DFT results

At the r²SCAN level, interstitial N (Nᵢ) in monoclinic Tc₃Sc₂Si₄ (P2₁/c, #14) (remark: with a doubt in its output) shows a binding energy (BE) of one additional N atom of 0.10 eV.
According to r²SCAN, interstitial N in Hf4N3 (R3m) has a binding energy (BE) of one additional N atom of 3.87 eV, a ΔV on adding one N atom of 0.4 Å^3 and a M_tot(host cell + one N atom) − M_tot(host cell) of -4.64 Bohr magnetons.
At the r²SCAN level, interstitial N in LaAu2In4 (Pnma) shows a binding energy (BE) of one additional N atom of -0.02 eV, a ΔV on adding one N atom of 17.0 Å^3 and a M_tot(host cell + one N atom) − M_tot(host cell) of 0.00 Bohr magnetons.
At the r²SCAN level, interstitial N (Nᵢ) in tetragonal CuZrMg₂ (I4/mmm, #139) shows a binding energy (BE) of one additional N atom of 2.65 eV, a ΔV on adding one N atom of -2.7 Å^3 and a M_tot(host cell + one N atom) − M_tot(host cell) of 0.00 Bohr magnetons.
At the r²SCAN level, interstitial N (Nᵢ) in monoclinic TiSc₅N₆ (C2/m, #12) shows a binding energy (BE) of one additional N atom of -2.96 eV, a ΔV on adding one N atom of 10.6 Å^3 and a M_tot(host cell + one N atom) − M_tot(host cell) of 0.00 Bohr magnetons.
At the r²SCAN level, interstitial N (Nᵢ) in tetragonal Nb₄TaC₄ (I4/m, #87) shows a binding energy (BE) of one additional N atom of 1.91 eV, a ΔV on adding one N atom of 3.2 Å^3 and a M_tot(host cell + one N atom) − M_tot(host cell) of 0.00 Bohr magnetons.
At the r²SCAN level, interstitial N in Zr4AlC3 (P63/mmc) shows a binding energy (BE) of one additional N atom of 1.85 eV, a ΔV on adding one N atom of 0.3 Å^3 and a M_tot(host cell + one N atom) − M_tot(host cell) of 0.00 Bohr magnetons.
According to r²SCAN+rVV10, interstitial N in Na2CdGe2Se6 (Cc) (remark: with the framework broken) has a binding energy (BE) of one additional N atom of -2.06 eV.
At the r²SCAN level, interstitial N in Hf8C2O (C2/m) shows a binding energy (BE) of one additional N atom of 3.66 eV, a ΔV on adding one N atom of 2.7 Å^3 and a M_tot(host cell + one N atom) − M_tot(host cell) of 0.00 Bohr magnetons.
According to r²SCAN, interstitial N (Nᵢ) in cubic W₇Ta (Im3̄m, #229) (remark: sensitive to the k-mesh) has a binding energy (BE) of one additional N atom of -0.81 eV.
At the r²SCAN level, interstitial N (Nᵢ) in triclinic Ge₅Si₁₁ (P1, #1) shows a binding energy (BE) of one additional N atom of -0.89 eV, a ΔV on adding one N atom of 6.2 Å^3 and a M_tot(host cell + one N atom) − M_tot(host cell) of 1 Bohr magnetons.
At the r²SCAN level, interstitial N (Nᵢ) in orthorhombic Zr₄SiN₂ (Cmcm, #63) shows a binding energy (BE) of one additional N atom of 1.75 eV, a ΔV on adding one N atom of 3.1 Å^3 and a M_tot(host cell + one N atom) − M_tot(host cell) of 0.00 Bohr magnetons.
At the r²SCAN level, interstitial N (Nᵢ) in cubic W₃Ti (Fm3̄m, #225) shows a binding energy (BE) of one additional N atom of 1.32 eV, a ΔV on adding one N atom of 6.6 Å^3 and a M_tot(host cell + one N atom) − M_tot(host cell) of 0.00 Bohr magnetons.
At the r²SCAN+rVV10 level, interstitial N in InGa7Sb8 (F-43m) shows a binding energy (BE) of one additional N atom of -2.78 eV, a ΔV on adding one N atom of 23.3 Å^3 and a M_tot(host cell + one N atom) − M_tot(host cell) of 0.00 Bohr magnetons.
At the r²SCAN level, interstitial N (Nᵢ) in gamma-Ni₃₁Si₁₂ shows a binding energy (BE) of one additional N atom of -1.19 eV, a ΔV on adding one N atom of 8.3 Å^3 and a M_tot(host cell + one N atom) − M_tot(host cell) of 0.00 Bohr magnetons.
At the r²SCAN level, interstitial N (Nᵢ) in trigonal IrGe₄ (P3₁21, #152) shows a binding energy (BE) of one additional N atom of -0.73 eV, a ΔV on adding one N atom of 7.3 Å^3 and a M_tot(host cell + one N atom) − M_tot(host cell) of 0.00 Bohr magnetons.
At the r²SCAN level, interstitial N in Fe2Co3 (I4/mmm) shows a binding energy (BE) of one additional N atom of -1.54 eV, a ΔV on adding one N atom of 8.1 Å^3 and a M_tot(host cell + one N atom) − M_tot(host cell) of -0.30 Bohr magnetons.
According to r²SCAN, interstitial N in Fe2CoSn3 (Cmmm) has a binding energy (BE) of one additional N atom of -1.48 eV, a ΔV on adding one N atom of 4.2 Å^3 and a M_tot(host cell + one N atom) − M_tot(host cell) of -1.34 Bohr magnetons.
According to r²SCAN, interstitial N (Nᵢ) in orthorhombic Co₅Fe₆Mn (Cmmm, #65) has a binding energy (BE) of one additional N atom of -0.29 eV, a ΔV on adding one N atom of 5.1 Å^3 and a M_tot(host cell + one N atom) − M_tot(host cell) of -1.25 Bohr magnetons.
According to r²SCAN, interstitial N (Nᵢ) in orthorhombic Pt₅Co₃ (Cmmm, #65) has a binding energy (BE) of one additional N atom of -2.00 eV, a ΔV on adding one N atom of 9.3 Å^3 and a M_tot(host cell + one N atom) − M_tot(host cell) of -1.61 Bohr magnetons.
According to r²SCAN, interstitial N (Nᵢ) in CrB-type YSi (Cmcm, #63) (remark: in a cell of 12 atoms) has a binding energy (BE) of one additional N atom of 1.02 eV and a ΔV on adding one N atom of 4.3 Å^3.
At the r²SCAN level, interstitial N (Nᵢ) in orthorhombic WGd₂O₆ (P2₁2₁2₁, #19) shows a binding energy (BE) of one additional N atom of -3.52 eV, a ΔV on adding one N atom of 6.4 Å^3 and a M_tot(host cell + one N atom) − M_tot(host cell) of 1 Bohr magnetons.
According to PBEsol, interstitial N (Nᵢ) in orthorhombic Nb₈SrO₁₄ (Pbam, #55) (remark: may include the filling of a band) has a binding energy (BE) of one additional N atom of 0.12 eV.
According to r²SCAN, interstitial N in ScHf6N8 (Fm-3m) has a binding energy (BE) of one additional N atom of -2.98 eV, a ΔV on adding one N atom of 10.8 Å^3 and a M_tot(host cell + one N atom) − M_tot(host cell) of 0.00 Bohr magnetons.
According to PBEsol, interstitial N (Nᵢ) in cubic Ga₂Ti₃N (P4₁32, #213) has a binding energy (BE) of one additional N atom of -0.44 eV, a ΔV on adding one N atom of 9.9 Å^3 and a M_tot(host cell + one N atom) − M_tot(host cell) of 0.00 Bohr magnetons.
At the r²SCAN level, interstitial N in IrB (P-6m2) shows a binding energy (BE) of one additional N atom of -1.43 eV, a ΔV on adding one N atom of 10.4 Å^3 and a M_tot(host cell + one N atom) − M_tot(host cell) of 0.00 Bohr magnetons.
At the r²SCAN level, interstitial N in Fe4AlSi3 (P4/mmm) shows a binding energy (BE) of one additional N atom of -0.94 eV, a ΔV on adding one N atom of 8.1 Å^3 and a M_tot(host cell + one N atom) − M_tot(host cell) of 0.00 Bohr magnetons.
At the r²SCAN+rVV10 level, interstitial N in GaGe2Sb (I-42d) (remark: with the framework broken) shows a binding energy (BE) of one additional N atom of -1.73 eV.
At the r²SCAN level, interstitial N in CuGe12Si16P3 (P1) (remark: may include the filling of a band, with the framework broken) shows a binding energy (BE) of one additional N atom of -0.11 eV.
At the r²SCAN level, interstitial N (Nᵢ) in monoclinic NbTa₂C₂ (C2/c, #15) shows a binding energy (BE) of one additional N atom of 2.23 eV, a ΔV on adding one N atom of 1.2 Å^3 and a M_tot(host cell + one N atom) − M_tot(host cell) of 0.00 Bohr magnetons.
At the PBEsol level, interstitial N (Nᵢ) in monoclinic Ni₅B₂ (C2/c, #15) shows a binding energy (BE) of one additional N atom of -1.09 eV, a ΔV on adding one N atom of 6.3 Å^3 and a M_tot(host cell + one N atom) − M_tot(host cell) of 0.00 Bohr magnetons.
According to r²SCAN, interstitial N (Nᵢ) in orthorhombic Al₃FeSi₂ (Pbcn, #60) has a binding energy (BE) of one additional N atom of 0.91 eV, a ΔV on adding one N atom of 4.6 Å^3 and a M_tot(host cell + one N atom) − M_tot(host cell) of 0.00 Bohr magnetons.